| Crystal | Space group | Functional | Remark | Result |
|---|---|---|---|---|
| trigonal Y3Ag2Al | P-3m1 | r2SCAN | - | heat of formation -0.39 eV atom⁻¹ |
| Mg2ZnN2 | C2/m | PBEsol | - | volume 13.2 Å³/atom |
| orthorhombic ScFeO3 | Amm2 | TM | not the ground state | volume 12.8 Å³/atom |
| VWMoSi6 | Fmm2 | r²SCAN+SOC | - | mean density of states in a window of roughly ±0.2 eV centred on E_F 0.312 states/eV per atom |
| tetragonal La2AuSb | P4/mmm | PBEsol | - | mean density of states in a window of roughly ±0.2 eV centred on E_F 1.004 states/eV per atom; mean Fermi speed 2.906 10⁵ m/s; isotropic shear modulus μ (Hill approximation) 22.48 GPa; Young's modulus E in the Hill approximation 60.78 GPa; elastic constant C11 93.03 GPa; elastic constant C12 53.86 GPa |
| LaMnAs | P4/nmm | HSE06+D3(BJ) | - | calculated band gap E_g 0.00 eV |
| Zr2SbP | P63/mmc | HSE06 | - | calculated band gap E_g 0.00 eV |
| rhombohedral NaBiSTe | R3m | LDA | - | conduction-band effective mass 0.15 mₑ |